vacuum-separated HfO2 (101) slab containing 8 cation planes and constructed from the non-centrosymmetric orthorhombic structure (space group Pca2_1), polar axis c, with 1 × (O replaced by N on the positive face and H⁺ added on the negative face) per 36 Å² cell
functional: PBEsol on r2SCAN+rVV10 geometries
remark: not checked against measurements
surface energy σ (mean of both faces, relative to the crystal and free NH3 and H2O at 0 K): 1.94 J/m^2
ΔE vs. bulk m-phase (P21/c) and free NH3 and H2O at 0 K: 612.2 meV per cation
relative energy of the parent bulk polymorph, referenced to bulk monoclinic P21/c: 60.0 meV per cation
per-pair energy of placing charges on the bare film's surfaces by reaction with NH3 and elimination of H2O (negative means energetically favourable): -0.115 eV

TaAl3(103) surface in I4/mmm, outer planes as cut: Al/Al/Ta/Al at depths of 0.0/0.6/1.1/1.7 Å, axes: 3.8 × 3.8 × 8.6 Å
functional: optB88-vdW//rev-vdW-DF2
remark: not checked against measurements
surface energy σ (at mid-range chemical potentials): 1.95 J/m^2

unsupported 6-cation-layer Hf0.5Zr0.5O2 (100) slab cleaved from the monoclinic P21/c phase, Hf and Zr in alternate planes, with 1 × (O added as a peroxide) on each face per 27 Å² cell
functional: r2SCAN on r2SCAN+rVV10 geometries
remark: not checked against measurements
surface energy σ (mean of both faces, relative to the crystal and free O2 at 0 K): 2.11 J/m^2
energy measured from the monoclinic (P21/c) bulk and a reservoir of free O2 at 0 K: 601.3 meV per cation
energy to add oxygen from O2 to the adsorbate-free film as peroxide, per added atom (negative if downhill): 0.464 eV
unsigned vacuum potential jump ΔV_vac between opposite faces: 0.93 eV

free-standing rutile (P42/mnm) TiO2(101) slab with 6 cation layers, 2×1 cell, with 1 × (O replaced by 2 F) on each face per 50 Å² cell
functional: r2SCAN on r2SCAN+rVV10 geometries
remark: not checked against measurements
surface energy σ (mean of both faces, relative to the crystal and free HF and H2O at 0 K): 0.56 J/m^2
ΔE_rxn per O exchanged for 2 F (clean-slab reference, HF consumed, H2O formed, negative if favored): -2.126 eV
unsigned vacuum potential jump ΔV_vac between opposite faces: 0.01 eV

freestanding (101)-oriented tetragonal ZrO2 (P42/nmc) thin film with a thickness of 5 cation layers, indexed on a 3.6 × 3.6 × 5.2 Å cell, with 2 H2O taken up on each face per 45 Å² cell
functional: one-shot HSE06 on r2SCAN+rVV10 orbitals and geometries
remark: the same calculation in r2SCAN+rVV10 missed its lab check
surface energy σ (mean of both faces, relative to the crystal and free H2O at 0 K): 0.30 J/m^2
ΔE_ads per H2O vs. the bare slab (exothermic if negative): -1.222 eV

Rh2Si in Pnma, (110) surface, outer planes as cut: Rh/Si/Si/Rh at depths of 0.0/0.2/0.4/0.6 Å, axes: 5.5 × 3.9 × 7.4 Å
functional: optB88-vdW//rev-vdW-DF2
remark: not checked against measurements
surface energy σ (at mid-range chemical potentials): 2.17 J/m^2

TaSi2 in P6422, (11-21) surface, outer planes as cut: TaSi2/Si/TaSi/Si at depths of 0.0/0.3/0.4/1.8 Å
functional: rev-vdW-DF2
remark: not checked against measurements
surface energy σ: 2.77 J/m^2

free-standing α-Al2O3 in the corundum structure (R-3c, (11-20) slab, thickness = 6 cation layers), indexed on a 4.8 × 4.8 × 13.0 Å cell, with 5 H2O taken up on each face per 36 Å² cell
functional: LDA on r2SCAN+rVV10 geometries
remark: the same calculation in r2SCAN+rVV10 missed its lab check
surface energy σ (mean of both faces, relative to the crystal and free H2O at 0 K): -1.54 J/m^2
ΔE_ads per H2O vs. the bare slab (exothermic if negative): -1.752 eV